Calculated properties

r²SCAN+rVV10 gives a C atom (bonded to 2 O and C, and to O of the surface) of intact adsorbed CF3COOH on bare monoclinic HfO2(-111) (coverage 0.76 per nm²) (remark: at best metastable, as a reacted form is lower; a bond of the surface opens) a shortest C-O bond distance of 1.31 angstrom, a largest bond length d(C–O) of 1.47 angstrom, a C–C bond length of 1.54 angstrom, a distance from adsorbate C to the bonded surface O atom of 1.40 angstrom and a vertical offset Δz from the highest non-H atom of the pre-adsorption surface of 0.9 angstrom.